Crystal; Symmetry; Theory; Remark; Result; experimental value
V2TiMnO6; P1; r2SCAN+U and HSE06; -; "clamped-ion dielectric permittivity ε(∞) 5.44; ε_ionic 13.9; refractive index n 2.33; refractive index anisotropy (Δn) 0.116; below-gap reflectance 0.160; electronic polarizability 15.0 Å³ per formula unit"; -
Mg2SiSe4; I-42m; r2SCAN and r2SCAN+rVV10; -; "clamped-ion dielectric permittivity ε(∞) 4.62; ε_ionic 2.45; refractive index n 2.15; refractive index anisotropy (Δn) 0.003; below-gap reflectance 0.133; electronic polarizability 24.3 Å³ per formula unit"; -
YLaSe3; Pnma; DFT-HSE06; -; "clamped-ion dielectric permittivity ε(∞) 7.61; refractive index n 2.76; refractive index anisotropy (Δn) 0.029; below-gap reflectance 0.219; electronic polarizability 21.5 Å³ per formula unit"; -
LaTa3O9; P21/m; DFT-r2SCAN; has imaginary modes; "clamped-ion dielectric permittivity ε(∞) 4.87; refractive index n 2.21; refractive index anisotropy (Δn) 0.146; below-gap reflectance 0.141; electronic polarizability 23.0 Å³ per formula unit; maximum polar LO phonon wavenumber 939 cm^-1"; -
Zr2PrF11; Ibam; DFT-HSE06; -; "clamped-ion dielectric permittivity ε(∞) 2.23; refractive index n 1.49; refractive index anisotropy (Δn) 0.031; below-gap reflectance 0.039; electronic polarizability 15.0 Å³ per formula unit"; -
BaCoP2O7; P-1; r2SCAN+U and HSE06; -; "clamped-ion dielectric permittivity ε(∞) 2.82; ε_ionic 5.60; refractive index n 1.68; refractive index anisotropy (Δn) 0.046; below-gap reflectance 0.064; electronic polarizability 13.0 Å³ per formula unit"; -
thortveitite-type cadmium diarsenate; -; DFT-HSE06; -; "clamped-ion dielectric permittivity ε(∞) 3.22; refractive index n 1.80; refractive index anisotropy (Δn) 0.041; below-gap reflectance 0.081; electronic polarizability 15.4 Å³ per formula unit"; -
Bi2DyO4Br; P4/mmm; DFT-r2SCAN; -; "clamped-ion dielectric permittivity ε(∞) 5.37; ε_ionic 18.4; refractive index n 2.32; refractive index anisotropy (Δn) 0.162; below-gap reflectance 0.158; electronic polarizability 19.7 Å³ per formula unit"; -
Nb6EuCs2Br18; R-3; DFT-HSE06; -; "clamped-ion dielectric permittivity ε(∞) 4.79; refractive index n 2.19; refractive index anisotropy (Δn) 0.018; below-gap reflectance 0.139; electronic polarizability 103 Å³ per formula unit"; -
Cr3Ba5O12F; P6_3; DFT-HSE06; -; "clamped-ion dielectric permittivity ε(∞) 3.26; refractive index n 1.81; refractive index anisotropy (Δn) 0.022; below-gap reflectance 0.082; electronic polarizability 37.8 Å³ per formula unit"; -
Rb2MgH4; Pnma; DFT-r2SCAN; -; "clamped-ion dielectric permittivity ε(∞) 2.67; refractive index n 1.63; refractive index anisotropy (Δn) 0.009; below-gap reflectance 0.058; electronic polarizability 12.2 Å³ per formula unit; maximum polar LO phonon wavenumber 1380 cm^-1"; -
SrBi2Ta2O9; Aea2; DFT-HSE06; -; "clamped-ion dielectric permittivity ε(∞) 4.79; refractive index n 2.19; refractive index anisotropy (Δn) 0.026; below-gap reflectance 0.139; electronic polarizability 26.0 Å³ per formula unit"; SrBi2Ta2O9 (Cmc21): electronic permittivity = 5.3, refractive index = 2.25 (film, at 1064 nm)